Computed values

Sr3Si3H2 [No. 63] was studied in PBEsol, where its volume equals 21 Å³ per atom.